Calculated properties

Formula & Symmetry & Case & Functional & Remark & Result \\
\hline
L21 Co2VGa(100) slab & - & top layer half a plane of Co, then VGa & DFT-r2SCAN & - & moment within spheres of topmost atoms (Co) 1.37 μB \\
cubic BaVO3(100) slab & - & top layer half a plane of VO2, then BaO & DFT-r2SCAN & - & moment within spheres of topmost atoms (V) 0.65 μB \\
L21 Zr2TiAl(111) slab & - & top layer half a plane of Ti, then Zr & DFT-r2SCAN & - & moment within spheres of topmost atoms (Ti) 1.59 μB \\
Cs2Fe(SO4)2·6H2O & P21/c & (10-2) surface, ending in H (out of OH) over O, 2 H, H, O (out of OH) and OH & r²SCAN+U & - & moment within spheres of topmost atoms (Fe) 3.43 μB \\
USbTe & P4/nmm & (100) surface, ending in half a plane of USbTe over USbTe & r²SCAN+rVV10 & - & moment within spheres of topmost atoms (U) 2.74 μB \\
YCo2AsN & Cmcm & (001) surface, ending in half a plane of YAs over Co & DFT-r2SCAN & - & moment within spheres of topmost atoms (Co) 1.62 μB \\
L10 CoPt(101) slab & P4/mmm & top layer CoPt, then CoPt & DFT-r2SCAN & - & moment within spheres of topmost atoms (Co) 2.21 μB; moment within spheres of topmost atoms (Pt) 0.35 μB \\
cubic ordered CoGa0.5Al0.5(100) slab & Fm-3m & top layer half a plane of GaAl, then 2 Co & DFT-r2SCAN & - & moment within spheres of topmost atoms (Co) 1.15 μB \\
1T-VSe2 & P-3m1 & (01-13) surface, ending in Se over V & r²SCAN+rVV10 & - & moment within spheres of topmost atoms (V) 0.75 μB \\
Cu2NiF5 & Cmcm & (010) surface, ending in 2 F over 2 Cu & DFT-r2SCAN & - & moment within spheres of topmost atoms (Cu) 0.41 μB; moment within spheres of topmost atoms (Ni) 1.68 μB \\
β-TiFeH & Pmma & (101) surface, ending in half a plane of H over Fe & DFT-r2SCAN & - & moment within spheres of topmost atoms (Ti) 0.63 μB \\
monoclinic Ca2 Co1 O6 W1(010) slab & P2_1/c & top layer O, then O & r²SCAN+U & - & moment within spheres of topmost atoms (Co) 2.47 μB \\
CdI2-type titanium dichloride(11-22) slab & P-3m1 & top layer half a plane of Cl, then Ti, 2 Cl and Ti & r²SCAN+U+rVV10 & - & moment within spheres of topmost atoms (Ti) 1.50 μB \\
NiGa2O4 & P4122 & (110) surface, ending in half a plane of Ga over NiGaO4, Ga, NiGaO4, Ga, NiGaO4 and Ga & r²SCAN+U & - & moment within spheres of topmost atoms (Ni) 1.62 μB \\
orthorhombic Co1 Sn1 Tm1(001) slab & Pnma & top layer Tm, then Sn & DFT-r2SCAN & 4f moments left out & moment within spheres of topmost atoms (Co) 1.54 μB \\
Fe5Ge & P-3m1 & (10-11) surface, ending in half a plane of Fe over Fe2Ge & DFT-r2SCAN & - & moment within spheres of topmost atoms (Fe) 2.96 μB \\
orthorhombic Ba2 Ir1 O5(101) slab & Pnma & top layer 2 O, then Ba & DFT-r2SCAN & - & moment within spheres of topmost atoms (Ir) 0.94 μB \\
monoclinic Fe1 O11 P3(11-1) slab & C2/c & top layer O, then half a plane of O, O, P, half a plane of O, O, O and P & r²SCAN+U & - & moment within spheres of topmost atoms (Fe) 4.00 μB \\
monoclinic Te8 V5(001) slab & C2/m & top layer half a plane of V, then Te & r²SCAN+rVV10 & - & moment within spheres of topmost atoms (V) 1.16 μB \\
La2NiO4 & I4/mmm & (001) surface, ending in O over La & r²SCAN+U & - & moment within spheres of topmost atoms (Ni) 1.59 μB \\
tetragonal Mg7 Zr1(103) slab & I4/mmm & top layer half a plane of Mg, then Mg and Mg & DFT-r2SCAN & - & moment within spheres of topmost atoms (Zr) 0.80 μB \\
Gd3CoNi & C2/m & (20-1) surface, ending in Gd over Gd and Co & DFT-r2SCAN & - & moment within spheres of topmost atoms (Gd) 7.31 μB; moment within spheres of topmost atoms (Co) 1.25 μB \\
monoclinic C6H12N2NiO6(101) slab & P2_1 & top layer H (out of CH), then OH3 (out of CONH3), H, half a plane of H, H, CN (out of CONH3), CN, CH, 2 H, C (out of CH) and Ni & r²SCAN+U+rVV10 & - & moment within spheres of topmost atoms (Ni) 1.65 μB \\
rhombohedral Cr2Se3 & R-3 & (11-26) surface, ending in 3 Se over Cr & DFT-r2SCAN & - & moment within spheres of topmost atoms (Cr) 2.89 μB \\
orthorhombic Br2 Cl2 Cu1 Rb2(001) slab & Cmce & top layer Cl, then Rb2CuBr2 & r²SCAN+rVV10 & - & moment within spheres of topmost atoms (Cu) 0.55 μB \\
rhombohedral Mn3 O7 Zn1(01-15) slab & R-3 & top layer O, then O, Zn, O (out of MnO2), MnO (out of MnO2), Mn, O and MnO & r²SCAN+U & - & moment within spheres of topmost atoms (Mn) 2.52 μB \\
orthorhombic Mo1 O4 Sr2(100) slab & Pbca & top layer half a plane of O, then Sr2MoO2 & r²SCAN+U & - & moment within spheres of topmost atoms (Mo) 0.86 μB \\
monoclinic Cr2 O12 Ru1 Sr6(001) slab & C2/m & top layer 3 O, then 3 Sr & DFT-r2SCAN & - & moment within spheres of topmost atoms (Cr) 1.88 μB; moment within spheres of topmost atoms (Ru) 1.36 μB \\
BiSc2IrO8 & Cmmm & (010) surface, ending in 2 O over BiSc2IrO4 & DFT-r2SCAN & - & moment within spheres of topmost atoms (Ir) 0.79 μB \\
rhombohedral Br12 Ni1 Sc7(10-10) slab & R-3 & top layer Br, then Br, Br, Sc, Br, Sc, Br, ScBr and NiSc & r²SCAN+rVV10 & - & moment within spheres of topmost atoms (Sc) 0.02 μB \\
V3Cr3Ga2 & R32 & (01-12) surface, ending in half a plane of Ga over VCr & DFT-r2SCAN & - & moment within spheres of topmost atoms (V) 2.15 μB; moment within spheres of topmost atoms (Cr) 3.32 μB \\
hexagonal BaVS3 & P63/mmc & (10-10) surface, ending in BaS over 2 S & DFT-r2SCAN & - & moment within spheres of topmost atoms (V) 1.13 μB \\